At the TPSSh level, neutral V_P (site 1 of 2) in P2S7 [P-1] (simulation box of 36 atoms) shows a calculated widest gap in the density of states around E_F of 1.255 eV, a calculated gap between the highest occupied and lowest unoccupied levels of 1.255 eV, a total spin magnetic moment of the cell of 1 μB and a maximum local spin moment of 0.346 μB. According to HSE06, Zr substituting for Lu in Ba2Lu2O5 [P4/mmm] (1 in 8) has a unit-cell edge length a of 4.295 Å, a lattice parameter c of 8.385 Å, a doped-site bond distance d_avg, averaged over the 5 nearest neighbours of 2.079 Å and a relative change in volume per atom of -0.414 %.